Simulation summary

| compound | symmetry | case | functional | remark | result | experiment |
|---|---|---|---|---|---|---|
| intermetallic LiZrCu4 | No. 216 | - | HSE06 | without LO-TO splitting | highest zone-center phonon frequency 354 cm⁻¹ | - |
| intermetallic ScMo5 | No. 12 | - | MACE-MPA-0 (machine-learned potential) | - | bulk modulus 254 GPa | - |
| ordered Mg0.4Zn0.6S0.2Te0.8 | No. 160 | - | r2SCAN | without LO-TO splitting | highest zone-center phonon frequency 361 cm⁻¹ | - |
| barium strontium magnesium antimonide (Ba2SrMg2Sb4) | No. 12 | - | PBEsol | - | bulk modulus 34 GPa | - |
| magnesium oxide | No. 176 | - | PET-OMAD-S (machine-learned potential) | - | shear modulus (Hill average) 32.57 GPa; Young's modulus (Hill average) 87.52 GPa; elastic constant C11 123.2 GPa; elastic constant C12 59.91 GPa; elastic constant C13 82.46 GPa; elastic constant C33 166.7 GPa | MgO (cubic, Fm-3m): shear modulus = 130.3 GPa, Young's modulus = 320 GPa |
| nickel monoaluminide | No. 63 | - | PBEsol | without LO-TO splitting | highest zone-center phonon frequency 409 cm⁻¹ | - |
| BaRuCdH6 | Cm | - | PBEsol | doubtful | mean electronic relative permittivity 6.250; long-wavelength refractive index (mean over directions) 2.500 | - |
| Ca3SeTe2 | No. 164 | - | MACE-MPA-0 (machine-learned potential) | - | formation energy -1.78 eV per atom | - |
| SrThI6 | R-3 | - | PBEsol | - | calculated smallest direct gap 3.204 eV | - |
| intermetallic Ag4AuSn | No. 5 | -1.2% uniaxial strain parallel to [001] | BEEF-vdW | - | density of states within about 0.2 eV of the Fermi level 0.293 states/eV per atom; energy relative to the unstrained cell 0.660 meV/atom; uniaxial stress, positive in tension -0.826 GPa | - |
| HfTiTe4 | P2/m | at 4.5 GPa | r2SCAN+D3(BJ) | - | lowest optical phonon at the zone centre (negative if imaginary) 84.33 cm⁻¹ | - |
| InB4N3As2 | R3m | - | vdW-DF2 | - | formation energy 0.22 eV per atom | - |
| calcium scandium antimonide (CaScSb) | No. 129 | - | LAK | doubtful: it includes the strain energy of another functional's geometry | formation energy -0.80 eV per atom | - |
| tetragonal yttrium oxyfluoride | - | shear strain of +4.5% between the [110] and [001] directions | r2SCAN | - | lowest optical phonon at the zone centre (negative if imaginary) 128.8 cm⁻¹; mean electronic relative permittivity 3.205; long-wavelength refractive index (mean over directions) 1.790 | unstrained YOF (tetragonal, P4/nmm): refractive index = 1.682 (at 589 nm, least principal value) |
| ordered Mg0.4Cd0.6Se0.6Te0.4 | No. 160 | -3.6% uniaxial strain parallel to [0001] | B1WC | - | calculated band gap 1.31 eV | - |
| ordered CaCd0.5Zn0.5Se2 | No. 38 | - | PET-MAD-S 1.6 (machine-learned potential) | - | formation energy -1.35 eV per atom | - |
| Ca2In3GaTe8 | Pm | +3.6% biaxial strain in the (010) plane | HSE06 | - | longest distance from Ca to its first shell of neighbours 3.833 Å; strain normal to the (010) plane -1.629 % | - |
| intermetallic Ti3RhMnCo | No. 139 | - | HSE06 | doubtful | volume 13.7 Å³ per atom | - |
| intermetallic Hf4PtPd | No. 123 | - | PET-OMAD-S (machine-learned potential) | without LO-TO splitting | highest zone-center phonon frequency 169 cm⁻¹ | - |
| Tl2HfZrS4Cl2 | Pm | - | LDA | - | volume 24.1 Å³ per atom | - |
| zirconium vanadium boride (ZrV3B4) | No. 25 | - | PET-OMat-S (machine-learned potential) | - | bulk modulus 226 GPa | - |
| silver(III) oxide | No. 43 | under biaxial strain of -3% in the (100) plane, other dimensions fixed | PBEsol | - | lowest optical phonon at the zone centre (negative if imaginary) 105.0 cm⁻¹ | - |
| stannite-type CdCu2SiTe4 | - | - | r2SCAN+D3(BJ) | - | calculated band gap 0.78 eV | - |
| titanium nickel silicide (TiNiSi4) | No. 123 | - | r2SCAN | - | lattice constant a 3.558 Å; lattice constant c 6.905 Å; density 4.159 g/cm³; mean distance to the nearest neighbour 2.388 Å; shortest distance from Ni to its first shell of neighbours 2.341 Å; longest distance from Ni to its first shell of neighbours 2.341 Å | - |
| Li2Se3Si | No. 44 | - | HSE06 | - | calculated band gap 1.81 eV | - |
| AgAs3O6 | No. 10 | - | HSE06 | - | lowest optical phonon at the zone centre (negative if imaginary) -214.9 cm⁻¹ | - |
| niobium silver carbide (Nb2AgC) | No. 194 | - | PBEsol | - | bulk modulus 174 GPa | - |
| ZrTi2SnS8 | P2/m | +1.5% biaxial strain in the (001) plane | r2SCAN+D3(BJ) | without LO-TO splitting | highest zone-center phonon frequency 368 cm⁻¹ | - |
| In7P2As3Sb2 | R3m | - | PBEsol | - | elastic constant C44 21.92 GPa; Poisson's ratio (Hill average) 0.302; Vickers hardness (empirical estimate) 3.672 GPa; longitudinal speed of sound in a polycrystal 3.970 km/s; transverse speed of sound in a polycrystal 2.116 km/s; elastic Debye temperature 228.7 K | - |
| RbNaTe | P4/nmm | - | TASK | - | calculated band gap 4.49 eV | - |
| intermetallic PtAgCu | No. 107 | using the AuAgCu cell parameters | HSE06 | - | density of states within about 0.2 eV of the Fermi level 0.294 states/eV per atom; mean Fermi velocity 10.68 10⁵ m/s | - |
| intermetallic Mg2LiNi | No. 123 | using the Mg2PdNi cell parameters | r2SCAN | - | resistivity times mean free path, ρλ (in the basal plane) 9.050 10⁻¹⁶ Ω m²; resistivity times mean free path, ρλ (along c) 10.14 10⁻¹⁶ Ω m² | - |